First-principles data

An O atom (bonded to 2 In and 1 Ga; 3.98 Å from the defect) at an O vacancy (charge 0; the missing O was bonded to 1 In and 2 Ga; nearest metals Ga at 2.0 Å, In at 2.0 Å, Ga at 2.7 Å, Ga at 3.2 Å and In at 3.5 Å) in a-InGaO (In:Ga = 3:1) was studied in LAK on r2SCAN geometries (remark: such values missed their lab check; a learned potential made the glass), where its ¹⁷O QCC (C_Q) equals -4.23 MHz.